{"compound": "AuGeSb", "space_group": "P3m1", "method": "HSE06", "E_f [eV/atom]": 0.1}
{"compound": "Ir₂NiCuAl₄", "space_group": "Cmmm", "method": "PBEsol", "E_f [eV/atom]": -0.7}
{"compound": "Fe₃PbSn₂", "space_group": "P6/mmm", "method": "rev-vdW-DF2", "remark": "not the ground state", "E_f [eV/atom]": 0.1}
{"compound": "HfNbPd", "space_group": "P4/nmm", "method": "LDA", "remark": "doubtful: it includes the strain energy of another functional's geometry", "E_f [eV/atom]": -0.4}
{"compound": "full-Heusler Co₂FeSn", "method": "SCAN", "remark": "doubtful: it includes the strain energy of another functional's geometry", "E_f [eV/atom]": -0.1}
{"compound": "RuCu₃", "space_group": "Cmmm", "method": "HSE06", "E_f [eV/atom]": 0.2}
{"compound": "magnesium indium selenide", "space_group": "I4̄2m", "method": "PET-OMat-S (machine-learned potential)", "E_f [eV/atom]": -0.7}
{"compound": "Ta₂Hf₅", "space_group": "I4/mmm", "method": "r2SCAN-L", "E_f [eV/atom]": 0.1}
{"compound": "ScYN₂", "space_group": "P2/m", "method": "PBEsol", "E_f [eV/atom]": -1.9}
{"compound": "SnO2", "space_group": "Cc", "method": "HSE06", "remark": "doubtful: it includes the strain energy of another functional's geometry", "E_f [eV/atom]": -1.3, "measured": "SnO2 (rutile, P42/mnm): formation enthalpy -138.8 kcal/mol"}
{"compound": "PdIn₃", "space_group": "Cmcm", "method": "PET-OMat-S (machine-learned potential)", "E_f [eV/atom]": -0.2}
{"compound": "CrIn2SbO8", "space_group": "Cmmm", "method": "PBEsol", "E_f [eV/atom]": -1.6}
{"compound": "Li₃SbSe₄", "space_group": "I4̄2m", "method": "r²SCAN", "E_f [eV/atom]": -0.9}
{"compound": "Hf₂V₄CN₅", "space_group": "P3m1", "method": "vdW-DF-cx", "remark": "doubtful: it includes the strain energy of another functional's geometry", "E_f [eV/atom]": -1.3}
{"compound": "Zn4SeS2Te", "space_group": "Cm", "method": "PBEsol", "E_f [eV/atom]": -0.6}
{"compound": "BNT", "space_group": "Imm2", "method": "MS2", "remark": "doubtful: it includes the strain energy of another functional's geometry", "E_f [eV/atom]": -2.6}
{"compound": "CaNiPdSi₂", "space_group": "I4̄m2", "method": "HSE06", "E_f [eV/atom]": -0.7}
{"compound": "LaZr3Al8", "space_group": "P3m1", "method": "r²SCAN", "E_f [eV/atom]": -0.5}
{"compound": "ordered CdS₀.₂Te₀.₈", "space_group": "I4̄m2", "method": "LDA", "E_f [eV/atom]": -0.4}
{"compound": "ZrWN₂", "space_group": "P6̄", "method": "r²SCAN", "E_f [eV/atom]": -1.1}
{"compound": "Ga₃AlNSb₃", "space_group": "Pmm2", "method": "LDA", "E_f [eV/atom]": 0.1}
{"compound": "PtRuNi₂Si₂", "space_group": "P4mm", "method": "rev-vdW-DF2", "E_f [eV/atom]": -0.5}
{"compound": "TlGaCl₃F₃", "space_group": "P1", "method": "PET-MAD-S 1.6 (machine-learned potential)", "E_f [eV/atom]": -1.7}
{"compound": "TiPdSi", "space_group": "P6₃mc", "method": "AM05", "E_f [eV/atom]": -0.8}
{"compound": "Ba₂CN₂BrCl", "space_group": "Cm", "method": "SG4", "E_f [eV/atom]": -1.5}
{"compound": "SnPbSeTe", "space_group": "C2", "method": "WC", "E_f [eV/atom]": -0.4}
{"compound": "Hf₂GaC", "space_group": "P6₃/mmc", "method": "PET-OMAD-S (machine-learned potential)", "E_f [eV/atom]": -0.8}
{"compound": "Sc₄Bi₂AsTe", "space_group": "Cmmm", "method": "r²SCAN", "E_f [eV/atom]": -1.2}
{"compound": "Cu₂HgSnSe₂Te₂", "space_group": "Fmm2", "method": "HSE06", "E_f [eV/atom]": -0.3}
{"compound": "TiRhPtIn", "space_group": "I4̄m2", "method": "PET-OMat-S (machine-learned potential)", "E_f [eV/atom]": -0.7}
{"compound": "Mg₂Hg₄STe₅", "space_group": "P3m1", "method": "PBEsol", "E_f [eV/atom]": -0.4}
{"compound": "Sr₂PtH₄", "space_group": "I4/mmm", "method": "PET-OMAD-S (machine-learned potential)", "E_f [eV/atom]": -0.6}